When the (110) surface of FePt2Ni (space group P4/mmm) (3.8 Å film) is calculated with LDA, the vacuum work function is 5.40 eV.

When the point defect Ni_Al in tetragonal SiAl2 (space group #139) (1 in 18) is calculated with PBEsol, the mean density of states in a window of roughly ±0.4 eV centred on E_F is 0.398 states/eV per atom.

When trigonal Mg3Zn2CdO6 (space group #157) is calculated with HSEsol, the calculated band-gap energy is 2.88 eV.

When the neutral point defect O_i in hexagonal-diamond germanium (under +1.2% of biaxial strain in the (0001) plane, 36-atom cell, from the pure elements) is calculated with LDA, the ΔE_f is -1.92 eV.